Computed values

Task: estimate the r2SCAN+rVV10 result for orthorhombic CsZr12Si12Sb8Te4 (Fmmm).
Answer: modulus of rigidity 32 GPa and E 78 GPa